| Formula | Space group | Case | Method | Remark | E_vac − EF [eV] |
|---|---|---|---|---|---|
| CoTeS | P3m1, trigonal | two-dimensional (2D) nanosheet, 4-layer-thick film | DFT-r2SCAN | doubtful | 4.65 |
| Rh₂Ti(100) | Cmmm, orthorhombic | 7.6 Å thick | rev-vdW-DF2 | - | 4.75 |
| ZnPdRhY(110) | F4̄3m, cubic | 6.8 Å thick | DFT-HSE06 | - | 3.50 |
| Ta2Nb7 | C2/m | (010) surface, 9.3 Å film | DFT-HSE06 | - | 4.77 |
| Sc₂N(112̄0) | P6₃mc, hexagonal | 9.6 Å thick | DFT-r2SCAN | - | 3.13 |
| Rh₈W | - | (110) slab, ≈11-Å-thick layer, film plane {100} in the underlying cubic frame, outermost Rh exchanged for Pt | SG4 | - | 5.19 |
| Zn₄Ag(110) | I4/m, tetragonal | 8.7 Å thick | DFT-HSE06 | - | 4.09 |
| Pd5Ni | P4/mmm | (101) surface, 10.6 Å film | DFT-HSE06 | - | 4.61 |